First-principles data

According to r²SCAN ΔSCF, Al on Si's site next to S on Si's site in diamond cubic Si (Fd-3m) (charge +1, atom: S with 3 Si at 2.39 Å and 1 Al at 2.49 Å, part of the defect) (remark: such values missed their lab check, which had only other elements; one k-point can split like atoms by about 0.3 eV; less sure, as charge may have moved towards the hole) has a S 2p XPS chemical shift vs. S on the Si site (q = 0) of 1.02 eV and a final-state screening term in ΔE_B(S 2p) relative to S_Si(q = 0) of 0.27 eV.
According to HSE06 ΔSCF on r²SCAN geometries, a pair made of a S vacancy defect and a S vacancy defect (VS–VS) in tungstenite (WS2) (P6_3/mmc) (2H polytype, at the measured lattice, charge 0, atom: S with 3 W at 2.39 to 2.44 Å, 3.0 Å from the defect) (remark: such values missed their lab check, which had only other elements) has a S 2p XPS chemical shift relative to the defect-free host of 0.08 eV.
At the HSE06 ΔSCF on r²SCAN geometries level, P incorporated on the S sublattice (PS) in 2H-MoS2 (2H polytype, at the measured lattice, charge -1, atom: S with 3 Mo at 2.39 Å, 3.2 Å from the defect) (remark: such values missed their lab check, which had only other elements) shows a S 2p XPS chemical shift relative to the defect-free host of -0.50 eV.
At the PBEsol ΔSCF on r²SCAN geometries level, a pair made of S incorporated on the O sublattice and interstitial H (S(O)–H(i)) in quartz (SiO2) (P3_221) (charge +1, atom: S with 1 H at 1.37 Å, 2 Si at 2.17 to 2.19 Å and 1 O at 2.80 Å, part of the defect) (remark: such values missed their lab check, which had only other elements) shows a S 2p XPS chemical shift vs. S on the O site (q = 0) of 2.86 eV.